Calculated properties

## Sn3SiGe2 in Imm2, -1% biaxial strain in the (001) plane
GGA-PBEsol results
strain energy: 1.739 meV atom⁻¹
mean biaxial stress (tension positive): -0.907 GPa

## GaAl₃P₃As in R3m, +1% uniaxial strain along [0001]
MACE-MPA-0+D3(BJ) (machine-learned potential) results
strain energy: 0.917 meV atom⁻¹
uniaxial stress (tension positive): 1.418 GPa

## IrWO₅ in Amm2, -0.8% biaxial strain in the (001) plane
MACE-MPA-0 (machine-learned potential) results
strain energy: 2.555 meV atom⁻¹
mean biaxial stress (tension positive): -3.805 GPa

## CaSc₂Si₂O₈ in P3̄c1, -1.6% biaxial strain in the (0001) plane
GGA-PBE results
strain energy: 2.953 meV atom⁻¹
mean biaxial stress (tension positive): -1.914 GPa

## CuIn₂GeO₆ in P6̄m2, -2.4% biaxial strain in the (0001) plane
CHGNet 0.3.0 (machine-learned potential) results
strain energy: 4.186 meV atom⁻¹
mean biaxial stress (tension positive): -2.472 GPa

## t-zirconia, +1.5% biaxial strain in the (001) plane
rigid-ion Morse (force field) results
remark: doubtful
strain energy: 11.20 meV atom⁻¹
mean biaxial stress (tension positive): 10.57 GPa

## ScAlN₂ in P6̄m2, +4.5% shear strain between [1-100] and [0001]
LDA results
strain energy: 11.34 meV atom⁻¹
tangential stress: 7.080 GPa

## ThHg₂ in P6₃/mmc, -3.6% biaxial strain in the (10-10) plane, other dimensions held
MACE-MPA-0 (machine-learned potential) results
strain energy: 40.94 meV atom⁻¹
mean biaxial stress (tension positive): -7.958 GPa

## CdZn₄S₄Te in R3m, -1% biaxial strain in the (0001) plane
Stillinger-Weber (force field) results
strain energy: 2.775 meV atom⁻¹
mean biaxial stress (tension positive): -1.995 GPa

## ruthenium tetroxide in C2/c, -0.75% biaxial strain in the (100) plane
rev-vdW-DF2 results
strain energy: 0.388 meV atom⁻¹
mean biaxial stress (tension positive): -0.205 GPa

## T2-MgAl₂C₂, -2.4% biaxial strain in the (11-20) plane, other dimensions held
PET-OMat-S (machine-learned potential) results
strain energy: 14.25 meV atom⁻¹
mean biaxial stress (tension positive): -8.676 GPa

## GaAlAs₂ in Cm, +2% biaxial strain in the (001) plane
GFN1-xTB (tight binding) results
strain energy: 5.346 meV atom⁻¹
mean biaxial stress (tension positive): 1.813 GPa

## NaLi₃Ta₂Nb₂O₁₂ in Cm, -1.5% biaxial strain in the (001) plane
CHGNet 0.3.0+D3(BJ) (machine-learned potential) results
strain energy: 2.571 meV atom⁻¹
mean biaxial stress (tension positive): -1.695 GPa

## Pd₃NiGe₂Si₂ in Pm, +2% biaxial strain in the (001) plane, other dimensions held
MACE-MPA-0 (machine-learned potential) results
strain energy: 9.636 meV atom⁻¹
mean biaxial stress (tension positive): 4.906 GPa

## MgZn₄O₅ in P3m1, +2% uniaxial strain along [1-100]
PET-OMat-S (machine-learned potential) results
strain energy: 1.934 meV atom⁻¹
uniaxial stress (tension positive): 2.549 GPa

## Pb2SSe in R-3m, +2% biaxial strain in the (11-20) plane
GGA-PBE results
strain energy: 6.241 meV atom⁻¹
mean biaxial stress (tension positive): 1.731 GPa